Calculated properties

Crystal & System & Method & Remark & N$_s$↑ − N$_s$↓ in the atom's PAW sphere [electrons] & p-electron spin moment of the atom within its PAW sphere [electrons] & Atomic d spin population ρ$_d$ within the PAW radius [electrons] \\
\hline
underdense amorphous InGaZnO$_4$ of density 5.24 g/cm³ & Ga atom (neighbours O at 1.83, 1.83 and 1.84 Å; nearest metal Zn at 2.89 Å; 1.68 Å from the defect) with the most spin in its sphere at an O vacancy with one H 2.5 Å away (charge 0; as H on metal; the missing O was bonded to 1 Ga and 2 Zn; the metals nearest to the vacant site are Ga at 1.7 Å, Zn at 1.8 Å, Zn at 2.2 Å, Ga at 3.5 Å and Zn at 3.6 Å) & LAK on r2SCAN geometries & a learned potential made the glass; this form is never the stable one in HSE06 & 0.054 & 0.083 & 0.010 \\
amorphous Ga-Zn oxide (Ga:Zn = 2:1) & Ga atom (neighbours O at 1.77, 1.80 and 1.83 Å; nearest metal Ga at 3.09 Å; 1.73 Å from the defect) at an O vacancy (charge +1; the missing O was bonded to 2 Ga and 1 Zn; nearest metals Ga at 1.7 Å, Ga at 1.7 Å, Zn at 2.1 Å, Zn at 3.6 Å and Zn at 3.8 Å) & DFT (r2SCAN) & a learned potential made the glass; this form is never the stable one in HSE06 & 0.019 & 0.044 & 0.013 \\